A free-standing 0.77 nm diameter [10-10] nanowire of Re [P63/mmc] (15 atoms per repeat) was studied in PBEsol on rescaled r²SCAN geometries, where its density of states at the Fermi level equals 1.00 states/(eV atom).
Within r²SCAN on PBEsol geometries, randomly placed Al vacancies in RuAl [Pm-3m] (11.8 per 100 lattice sites, or 24% of the Al sites, begun with parallel moments) (remark: this functional tends to overestimate metals' moments; relaxed without spin) is found to have a density of states at the Fermi level of 0.78 states/(eV atom).